DFT results

CsK2CuSi4 [Ama2]
functional: r²SCAN
ν (strongest Raman line): 490 cm-1
scattering efficiency S of the strongest band at Raman shifts above 50 cm⁻¹: 2167.1 10⁻⁹ per cm and steradian
total Raman dS/dΩ (non-LO modes with ω > 50 cm⁻¹): 5855.5 10⁻⁹ per cm and steradian
area fraction of the most intense Raman band among all bands above 50 cm⁻¹ (excluding longitudinal modes): 37 %
frequency of the highest optical mode at q = 0 neglecting LO–TO splitting: 490 cm-1